Compound, Symmetry, Functional, Energy separation between the two highest valence bands [eV]
monoclinic SrBe6ON4, C2/c, r2SCAN, 0.00
monoclinic C9H9CrNO7, Cc, r²SCAN+rVV10, 0.00
rhombohedral Ca2NdBiO6, R3, r2SCAN, 0.01
triclinic C11H14N2O3, P1, r²SCAN+rVV10, 0.12